Simulation summary

Crystal & Symmetry & Case & Theory & m$_{e}$* [mₑ] \\
\hline
HfWO5 & C2 & +2.4% biaxial strain in the (100) plane & SCAN & 2.22 \\